DFT results

AlBAs₂ (space group P-4m2), uniaxial strain ε = +0.8% along [001]
functional: PBEsol
calculated VBM–CBM gap: 0.5 eV

Al₃N₂As (space group P3m1)
functional: vdW-DF3-opt2
calculated VBM–CBM gap: 0.0 eV

2H-ScCuO₂ (space group P6₃/mmc), uniaxial strain ε = +1% along [0001]
functional: GLLB-SC
calculated VBM–CBM gap: 4.3 eV
experiment: unstrained ScCuO2 (phase not stated): optical gap = 3.3 eV

wurtzite ZnS (space group P63mc)
functional: M05-2X
calculated VBM–CBM gap: 5.8 eV
experiment: band gap = 3.91 eV (2H, 2 K, gap at Gamma)

CdGaSbTe (space group R3m)
functional: WC
calculated VBM–CBM gap: 0.0 eV

Ca2TaO3 (space group C2/m), on the lattice of Ca2VO3
functional: r²SCAN
remark: doubtful: a missing or small moment may come from starting with too little spin, or none
calculated VBM–CBM gap: 0.0 eV

K₃Au₂Br (space group P4/mmm)
functional: HSE12
calculated VBM–CBM gap: 0.4 eV

Cs4BeAs2 (space group R-3m)
functional: PBEsol
calculated VBM–CBM gap: 0.9 eV